DFT results

Calculations on Ti4SnC2P (P-6m2) with DFT (r2SCAN) yield an interband part of Im ε(ω) at a photon energy of 3 eV of 16 and an interband part of Im ε(ω) at a photon energy of 5 eV of 11.